Mo deposition on an Mo(110) substrate by thermal ALD with sequential exposures to Mo(C6H6)(CO)3 and then HCOOH, doses: 10 Pa for 2 s then 100 Pa for 10 s, with 5 s purges; a mean-field microkinetic model on r2SCAN+rVV10//rev-vdW-DF2 (worse than guessing on published processes) (remark: this model missed its lab check; the model has no sink for the precursor's carbon, so any that stays limits growth; saturation is unsure, as dense layers rebuild the surface; no growth of Mo, with solid C favoured; that may be false, as this functional puts deposition too far uphill; the lack of growth may be false, as a ligand can't leave in the model); net Mo growth per cycle at 100 °C 0.00 atoms/nm²